First-principles data

formula; symmetry; method; remark; result
WO3N2H4; P3221, No. 154; r2SCAN+U+rVV10; has imaginary modes; "highest phonon frequency ω_max 3397 1/cm; zone-center wavenumber ν_LO of the highest longitudinal mode 3397 1/cm"
FeGeSbO6; P-31c; r2SCAN+U and HSE06; -; maximum polar LO phonon wavenumber 744 1/cm